Calculated properties

crystal; case; theory; remark; quadrupole coupling C_Q of ¹⁷O [MHz]; field-gradient asymmetry η
amorphous InGaZnO4 of low density (5.53 g/cm³); "O atom (bonded to 2 In, 1 Ga and 2 Zn; to 1 In, 1 Ga and 2 Zn without the defect; 2.51 Å from the defect) at an O vacancy holding one H (charge -1; as H on metal; the missing O was bonded to 3 In and 1 Ga; nearest metals Ga at 2.0 Å, In at 2.2 Å, In at 2.3 Å, In at 2.7 Å and In at 3.0 Å)"; r2SCAN meta-GGA; "such values missed their lab check; a learned potential made the glass; metals trap two of the electrons, and in HSE06 such forms are almost never as stable as charge +1"; -0.88; 0.60